Simulation summary

hexagonal FeZnO<sub>2</sub> (P-6m2); vdW-DF-cx (remark: not the ground state); enthalpy of formation -1.29 eV/atom
trigonal TiMoN<sub>2</sub> (P-3m1), +1.5% biaxial strain parallel to (0001); PBEsol (remark: doubtful); electronic density of states near the Fermi level (within about 0.2 eV) 0.302 states/eV per atom